Computed values

a-InGaZnO₄ (cooling rate 3 K/ps), Zn atom (bonded to 4 O; 3.44 Å from the defect) at an O vacancy (charge +2; the missing O was bonded to 2 In and 1 Ga; nearest metals In at 2.5 Å, In at 2.6 Å, Ga at 2.6 Å, Ga at 3.2 Å and Zn at 3.2 Å) by HSE06 on r2SCAN geometries (remark: such values missed their lab check; a learned potential made the glass) → C_Q(⁶⁷Zn) 20.4 MHz